AlCu3Pd3Fe [P-4m2]
functional: r2SCAN+rVV10
density of states within about 0.2 eV of the Fermi energy: 0.524 states/eV per atom
electron spin polarization in an energy window around EF: -55.51 %
largest atomic spin magnetic moment: 3.359 μ_B

PdWTi2Si4 [Pm]
functional: PBEsol
density of states within about 0.2 eV of the Fermi energy: 0.654 states/eV per atom

HfZrCl6 [P312], at 6 GPa
functional: PBE+D3(BJ)
density of states within about 0.2 eV of the Fermi energy: 0.675 states/eV per atom

Sn2CdAu [P-6m2], -1.2% uniaxial strain along [11-20]
functional: optB88-vdW
density of states within about 0.2 eV of the Fermi energy: 0.477 states/eV per atom

BiInZnNi [P3m1], +1.5% biaxial strain in the (0001) plane, other dimensions held
functional: PBEsol
density of states within about 0.2 eV of the Fermi energy: 0.407 states/eV per atom
mean carrier speed at the Fermi energy: 7.957 10⁵ m/s
strain-induced change in total energy: 4.576 meV/atom
average in-plane normal stress (+ tensile, − compressive): 2.518 GPa

Al2Ta3HfC2 [P3m1]
functional: r2SCAN+rVV10
density of states within about 0.2 eV of the Fermi energy: 0.304 states/eV per atom

Li2InSb [P4/mmm], +1.6% biaxial strain in the (001) plane
functional: SCAN
density of states within about 0.2 eV of the Fermi energy: 0.277 states/eV per atom

Al3Ni [R-3m], -1.5% biaxial strain in the (0001) plane
functional: PBE
density of states within about 0.2 eV of the Fermi energy: 0.310 states/eV per atom
mean carrier speed at the Fermi energy: 7.399 10⁵ m/s